Computed values

## KAsF6 [R-3], (11-20) surface, 11.1 Å film
r²SCAN results
conduction band minimum below the vacuum level: 3.75 eV

## MoRu [P6̄m2]
PET-OMAD-S (machine-learned potential) results
volume: 14.3 Å^3/atom

## CaCoNiP2 [I-4m2], (100) surface, 7.7 Å film
GGA-PBEsol results
average nearest-neighbor distance: 2.305 Å
extent of the slab's atomic coordinates along the surface normal: 5.934 Å
minimum distance between any two atoms: 2.129 Å

## (101̄0)-oriented wurtzite ZnSe surface, film thickness 3.4 Å
GGA-PBEsol results
average nearest-neighbor distance: 2.367 Å
extent of the slab's atomic coordinates along the surface normal: 1.684 Å
minimum distance between any two atoms: 2.367 Å

## 3R-MoSSe, 2D sheet, 1 monolayer
PBE+rVV10L results
remark: doubtful
conduction band minimum below the vacuum level: 4.41 eV

## Ni₃RuAl₄ [Im3̄m]
r²SCAN results
longitudinal wave speed cL in a polycrystal: 6.807 km s⁻¹
polycrystalline shear wave velocity: 3.639 km s⁻¹
Debye characteristic temperature from elastic data: 526.2 K

## CsCl-type RuSi [Pm-3m], (110) surface, 8.3 Å film
GGA-PBEsol results
average DOS within approximately ±0.2 eV of the Fermi level: 0.436 states/eV per atom

## thortveitite-type Mg₂As₂O₇ [C2/m]
MACE-MPA-0+D3(BJ) (machine-learned potential) results
formation energy from the elements: -2.06 eV per atom

## GaAl3SbAs3 [Pm]
r²SCAN results
formation energy from the elements: -0.46 eV per atom

## Cr₂C [P3̄m1]
GGA-PBEsol results
volume: 9.5 Å^3/atom

## Hf₃ZrS₈ [C2/m], 2D sheet, 1 monolayer
SevenNet-l3i5+D3(BJ) (machine-learned potential) results
energy of cleavage: 0.38 J m⁻²

## LiAlO2 [P41212], (001) surface, 6.3 Å film
WC results
IP: 6.34 eV

## LiBr, (001)-oriented slab, t ≈ 14 Å, outermost Li atoms replaced with Na
GGA-PBEsol results
IP: 6.10 eV

## Y3Ga2InN6 [Cm]
GGA-PBE results
formation energy from the elements: -0.80 eV per atom

## (100)-oriented SrCu₂Sb₂ surface [P4/nmm], film thickness 6.8 Å
GGA-PBEsol results
surface formation energy: 0.70 J m⁻²

## (110)-oriented WP surface [I4₁md], film thickness 4.5 Å
GGA-PBEsol results
average nearest-neighbor distance: 2.418 Å
extent of the slab's atomic coordinates along the surface normal: 3.673 Å
minimum distance between any two atoms: 2.375 Å